Calculated properties

DFT (r2SCAN) run on Ho2SbO2 in I4/mmm finished: interband ε2 (0.5 eV) = 1.6, interband ε2 (0.75 eV) = 0.44, interband ε2 (1 eV) = 0.18, interband ε2 (1.25 eV) = 0.08, interband ε2 (1.5 eV) = 0.07, interband ε2 (2 eV) = 0.08
r²SCAN+rVV10 run on BiZr4Te3 in Pmmn finished: field gradient Vzz (Bi) = 25.7 ×10²¹ V/m², field gradient's asymmetry (Bi) = 0.04, quadrupole coupling size (Bi) = 262 MHz, highest NQR line (Bi) = 43.7 MHz
DFT (r2SCAN) run on Ni3RhIr2 in Fddd finished: mean Bader charge (Ni) = 0.22 e, mean Bader charge (Rh) = -0.07 e, mean Bader charge (Ir) = -0.29 e
r²SCAN+U run on Fe2(OH)3Cl in P21/c finished: distance to the next valence band of its spin = 0.00 eV, distance to the valence top of the other spin = 0.01 eV
r²SCAN + SOC run on Ru2CrSn in Fm-3m finished: orbital moments (spins along c, Cr) = -0.006 μB, orbital moments (spins along a, Cr) = -0.006 μB
DFT (r2SCAN) run on BaPd2Ga5 in Immm finished: elastic constant (C11) = 118 GPa, elastic constant (C12) = 55.3 GPa, elastic constant (C13) = 30.6 GPa, elastic constant (C22) = 130 GPa, elastic constant (C23) = 44.1 GPa, elastic constant (C33) = 108 GPa
r²SCAN+rVV10 run on Ta2NbS6 in C2/m finished: mean Bader basin volume (Ta) = 12.0 Å³, mean Bader basin volume (Nb) = 12.5 Å³, mean Bader basin volume (S) = 24.0 Å³
r²SCAN+U+rVV10 shifted to the HSE06 gap run on BaSn2VCl8 in P-1 finished: onset of direct absorption at 1 per μm = 3.48 eV, theoretical onset above band gap = 0.25 eV, onset of direct absorption at 10 per μm = 4.79 eV, direct absorption at 589 nm = 0.00 per μm, efficiency of an ideal solar cell 0.5 μm thick by direct absorption = 1.5 %
DFT (r2SCAN) run on Ti6SnBi in Amm2 finished: largest spin moment within a sphere = 0.84 μB
DFT (r2SCAN) run on MgZr2Pd3 in P4/mmm finished: resistivity times mean free path along worst axis = 18.2 ×10⁻¹⁶ Ω m²
r²SCAN+rVV10 run on Ca2Ge2Sb in P4/mbm finished: nearest neighbours (Ge–Ge) = 2.48 Å, nearest neighbours (Ge–Sb) = 3.01 Å, nearest neighbours (Ca–Ge) = 3.08 Å
r²SCAN+U run on calcite-type iron borate in R-3c finished: mean Bader charge (Fe) = 2.01 e, mean Bader charge (B) = 2.42 e, mean Bader charge (O) = -1.48 e
DFT (r2SCAN) run on BaSrCuGe2Si in Fmmm finished: quadrupole coupling size (Sr) = 12.0 MHz, highest NQR line (Sr) = 2.01 MHz, field gradient Vzz (Cu) = 5.28 ×10²¹ V/m², field gradient's asymmetry (Cu) = 0.15, quadrupole coupling size (Cu) = 28.1 MHz, highest NQR line (Cu) = 14.1 MHz
r²SCAN+rVV10 run on Rb3K3CdBr8 in R-3m finished: electrons per atom (filled shells, Rb 4p) = 6.0, band centre from the valence band top (filled shells, Rb 4p) = -8.87 eV, electrons per atom (filled shells, K 3p) = 6.0, band centre from the valence band top (filled shells, K 3p) = -11.54 eV, electrons per atom (filled shells, Cd 4d) = 10, band centre from the valence band top (filled shells, Cd 4d) = -6.54 eV
DFT (r2SCAN) run on Ta2NbWCo2 in Fmm2 finished: shear modulus = 95.0 GPa, Young's modulus = 253 GPa, Poisson ratio = 0.33, density = 14 g/cm³, hydrostatic bulk modulus = 249 GPa, universal anisotropy index = 0.25
DFT (r2SCAN) run on CuGaAlO4 in P4122 finished: electron density of states mass = 26 m_e, effective density of conduction states at 300 K = 3.3e+21 per cm³, distance to the next conduction band of its spin = 0.00 eV, hole mass = 46 m_e, hole density of states mass = 29 m_e, effective density of valence states at 300 K = 4e+21 per cm³